formula	system	functional	remark	result
the aqueous cleavage of the Si-Sb bond of Si(OH)3-SbH2 (a cluster model of antimony-doped silicon) by water	3 further explicit waters, in pure water, associative path	PBE0-D3(BJ)/SMD//B3LYP-D4	this method missed its lab check; the change with temperature is unreliable	log10 of the Eyring rate per bond in s⁻¹ (80 °C, in pure water) 2.4; log10 of the Eyring rate per bond in s⁻¹ (160 °C, in pure water) 2.9
aqueous acid attack by H<sub>3</sub>O⁺ on cluster-modeled TiO<sub>2</sub> (Ti(OH)<sub>3</sub>-OTi(OH)<sub>3</sub>) with hydrolytic Ti-O bond rupture	1 additional explicit water molecule(s), etchant 1 mol/L, hydrolysis pathway	r²SCAN-D4/SMD//B3LYP-D4	this method missed its lab check; the change with temperature is unreliable; the metal has fewer neighbors than in many solids, so may react far more easily than its film; the metal may hold too few waters; with so few waters the barrier may be far off; ωB97M-V's barriers on metals are below measured ones; forms with a further bridge, which can be much lower, were left out	log10 of the Eyring rate per bond in s⁻¹ (80 °C, 1 mol/L of etchant) 4.0; log10 of the Eyring rate per bond in s⁻¹ (160 °C, 1 mol/L of etchant) 5.4
the aqueous cleavage of the Ta-O bond of TaO(OH)2-OTaO(OH)2 (a cluster model of Ta2O5) by F⁻	3 further explicit waters, etchant at 1 mol/L, a path on which the metal first binds the new group	PBE0-D3(BJ)/SMD//B3LYP-D4	this method missed its lab check; the metal has fewer neighbors than in many solids, so may react far more easily than its film; the metal may hold too few waters; ωB97M-V's barriers on metals are below measured ones; forms with a further bridge, which can be much lower, were left out	log10 of the Eyring rate per bond in s⁻¹ (25 °C, 1 mol/L of etchant) 2.9
the aqueous cleavage of the Si-Si bond of Si(OH)3-Si(SiH3)3 (a cluster model of silicon) by HF	3 further explicit waters, etchant at 1 mol/L, associative path	ωB97M-V/C-PCM//B3LYP-D4	this method missed its lab check; the change with temperature is unreliable	log10 of the Eyring rate per bond in s⁻¹ (80 °C, 1 mol/L of etchant) 2.0
aqueous cleavage of the Si-Si bond of SiH(OSiH3)2-SiH3 (a cluster model of silicon's native oxide) by HF2⁻ with NH4⁺	associative reaction path, 1 M etchant as a preformed complex, 3 added explicit waters	ωB97M-V/C-PCM//B3LYP-D4	this method missed its lab check; the change with temperature is unreliable; B3LYP-D4 and ωB97M-V disagree, so the saddle may be misplaced	log10 of the Eyring rate per bond in s⁻¹ (80 °C, 1 mol/L of preassociated etchant) -0.7
cleavage of the Ge–O bond by aqueous F⁻ in the Ge(OH)<sub>3</sub>-OGe(OH)<sub>3</sub> cluster model of GeO<sub>2</sub>	microsolvated by 2 extra waters, 1 mol/L etchant, associative route	LC-ωPBE-D3(BJ)/SMD//B3LYP-D4	this method missed its lab check; the change with temperature is unreliable	log10 of the Eyring rate per bond in s⁻¹ (80 °C, 1 mol/L of etchant) 3.9
the aqueous cleavage of the Si-O bond of Si(OH)2-O in the ring Si(OH)2O(SiH2O)2 (a cluster model of strained SiO2) by two HF	3 further explicit waters, etchant at 1 mol/L, its parts already together, associative path	r²SCAN-D4/SMD//B3LYP-D4	this method missed its lab check; the change with temperature is unreliable	log10 of the Eyring rate per bond in s⁻¹ (80 °C, 1 mol/L of preassociated etchant) 4.0
Si–N scission of a water-solvated silicon nitride cluster (Si(OH)3-NHSi(OH)3) by H3PO4 in combination with the H3O⁺ cation	3 further explicit waters, etchant at 1 mol/L, its parts already together, associative path	LC-ωPBE-D3(BJ)/SMD//B3LYP-D4	this method missed its lab check; the change with temperature is unreliable; ωB97M-V's Si-N barriers are far below those from measured etch rates	log10 of the Eyring rate per bond in s⁻¹ (80 °C, 1 mol/L of preassociated etchant) 3.3; log10 of the Eyring rate per bond in s⁻¹ (160 °C, 1 mol/L of preassociated etchant) 2.8
rupture of the Si-N bond of Si(NHSiH<sub>3</sub>)<sub>2</sub>(OH)-NHSiH<sub>3</sub> (cluster model of silicon nitride) in aqueous solution by H<sub>2</sub>O<sub>2</sub> with its O-O bond kept	microsolvated by 3 extra waters, 1 mol/L etchant, associative route	r²SCAN-D4/SMD//B3LYP-D4	this method missed its lab check; the change with temperature is unreliable; ωB97M-V's Si-N barriers are far below those from measured etch rates	log10 of the Eyring rate per bond in s⁻¹ (80 °C, 1 mol/L of etchant) -1.2
aqueous Si-N scission with H<sub>2</sub>PO<sub>4</sub>⁻ as the etching species (Si(CH<sub>3</sub>)(OH)<sub>2</sub>-NHSiH<sub>3</sub> cluster for SiCN)	microsolvated by 3 extra waters, 1 mol/L etchant, associative route	ωB97M-V/C-PCM//B3LYP-D4	this method missed its lab check; the change with temperature is unreliable; ωB97M-V's Si-N barriers are far below those from measured etch rates	log10 of the Eyring rate per bond in s⁻¹ (80 °C, 1 mol/L of etchant) 0.6; log10 of the Eyring rate per bond in s⁻¹ (160 °C, 1 mol/L of etchant) 0.8
wet-chemical oxidation of the Ge-Ge bond in the germanium model cluster GeH<sub>2</sub>(GeH<sub>3</sub>)-GeH<sub>3</sub> by aqueous H<sub>2</sub>O<sub>2</sub> containing F⁻	concerted oxidation pathway, 3 extra explicit waters, 1 mol L⁻¹ pre-associated etchant	PBE0-D3(BJ)/SMD//B3LYP-D4	this method missed its lab check; another saddle is lower in this method; ωB97M-V's barriers for Ge and SiGe are far above those from measured etch rates	log10 of the Eyring rate per bond in s⁻¹ (25 °C, 1 mol/L of preassociated etchant) -14.4
aqueous oxidation of the Ge-H bond of GeH(SiH<sub>3</sub>)<sub>2</sub>-H (a SiGe cluster model) by H<sub>2</sub>O<sub>2</sub> with HCl	concerted oxidation pathway, 3 extra explicit waters, 1 mol L⁻¹ pre-associated etchant	ωB97M-V/C-PCM//B3LYP-D4	this method missed its lab check; the change with temperature is unreliable; B3LYP-D4 and ωB97M-V disagree, so the saddle may be misplaced; ωB97M-V's barriers for Ge and SiGe are far above those from measured etch rates	log10 of the Eyring rate per bond in s⁻¹ (80 °C, 1 mol/L of preassociated etchant) -7.9